Simulation summary

With HSE06-D3(BJ)//r2SCAN+rVV10, we obtain for the reaction H* + H* → H2(g) (recombinative desorption) at the two atoms of one dimer (Si-H and Si-H) on otherwise clean Si(001)-2×1, calculated in a cell of four dimers (surface cell area 1.18 nm²) (remark: r2SCAN+rVV10 missed its lab check on barriers) an activation barrier of 2.44 eV and a reverse barrier (from the adsorbed products) of 0.49 eV.